Simulation summary

r²SCAN+rVV10, averaged at 300 K run on Ba2 Bi1 S4 Tl1 (#65) finished: mean hole mass = 0.29 mₑ
r2SCAN run on Na3In(PO4)2 (P21/c) finished: formation energy = -2.38 eV per atom
r2SCAN run on Ca2 Cu2 K3 (#187) finished: density = 1.77 g/cm³, energy above competing phases = 44 meV/atom, cohesive energy = 2.09 eV/atom, states at Fermi level = 0.61 per eV per atom
r2SCAN run on InPbBi (P-6m2) finished: formation energy = 0.06 eV per atom
r2SCAN run on Ag1 Se2 Y1 (#166) finished: density = 6.10 g/cm³, cohesive energy = 4.41 eV/atom [observed: Ag1 Se2 Y1 (orthorhombic, AgErSe2 type, P212121): density = 5.79 g/cm³ (X-ray density)]
r²SCAN+rVV10, from the Fermi surface run on Cs3 Se8 Zr4 (#6) finished: mean plasma frequency = 2.22 eV
r²SCAN, from the Fermi surface run on Co3 N1 Rh1 (#221) finished: mean plasma frequency = 4.25 eV
r2SCAN run on Cs1 Na2 P1 S4 (#121) finished: volume = 27.3 Å³ per atom
r²SCAN+rVV10 run on I3 Li1 Na1 (#12) finished: theoretical band gap = 2.06 eV
HSE06 run on TlAgMgCl6 (P312) finished: theoretical band gap = 2.13 eV
r2SCAN run on B1 Be1 K1 O3 (#4) finished: electronic permittivity = 2.51
HSE06+D3 run on Al1 H1 Si1 Sr1 (#164) finished: formation energy = -0.52 eV per atom